DFT results

Within DFT-r2SCAN, HgZn5S6 (C222) is found to have a volume per atom of 21 Å³/atom.
Mo2TaN3 (Amm2, No. 38) was studied in DFT-HSE06, where its volume per atom equals 10 Å³/atom.
Ir3Zn (Cmmm) was studied in HSE12, where its volume per atom equals 14 Å³/atom.
Within DFT-PBEsol, AlBAsSb (R3m, No. 160) (under an applied pressure of 8 GPa) is found to have a volume per atom of 17 Å³/atom.